DFT results

TiNbRe2 (#225) by r2SCAN meta-GGA → volume per atom 16 Å³/atom
La3Cu4Pb4 (#71) by r2SCAN meta-GGA → total magnetic moment per atom 0.0 Bohr magnetons per atom
BaLaAu (#194) by r2SCAN+rVV10 → total magnetic moment per atom 0.0 Bohr magnetons per atom
MgPd2Zn (Fm-3m), (331) surface by r2SCAN meta-GGA → surface formation energy 1.4 J/m²
K4PbF6 (#167) by r2SCAN meta-GGA → total magnetic moment per atom 0.0 Bohr magnetons per atom
ThUPt3Au (#115) by r2SCAN meta-GGA → largest site-resolved magnetic moment 2.17 μ_B, magnetization 0.00 T, magnitude of the spin polarisation P at the Fermi energy 0.0 %, energy of the lowest non-ferromagnetic order relative to the ferromagnetic state -97 meV per magnetic atom
Zr5Sn4 (#193), (11-22) slab by r2SCAN meta-GGA → work function φ 4.1 eV
Li3ScBr6 (#5) by r2SCAN meta-GGA → total magnetic moment per atom 0.0 Bohr magnetons per atom
CrBrCl2 (#12) by r2SCAN+rVV10 → volume per atom 24 Å³/atom
PtZn (#221), (211) slab by r2SCAN meta-GGA → surface formation energy 1.4 J/m²
Tb2ThNi2 (#127) by r2SCAN meta-GGA → formation energy -0.3 eV/atom
atom of tin dislodged from its site in a SiC lattice held at −2% strain by VASP (LDA) → minimum kinetic energy an atom needs to be displaced from its lattice site 41.2 eV, minimum electron energy for atomic displacement 1080 keV, barrier to recombination 0.291 eV, pair relaxation volume 15.9 Å^3
KTaN2 (#129) by r2SCAN+rVV10 → total magnetic moment per atom 0.0 Bohr magnetons per atom
Na3AlS3 (#14) by r2SCAN+rVV10 → formation energy -1.4 eV/atom
KH3F4 (R-3c) by r2SCAN+rVV10 → computed Eg 8.5 eV
Tl3OBr (P63/mmc), (10-10) surface by HSE06, with the vacuum from r2SCAN+rVV10 → HSE06 ionization potential 5.03 eV, E_vac − E_CBM (HSE06, most stable face) 3.25 eV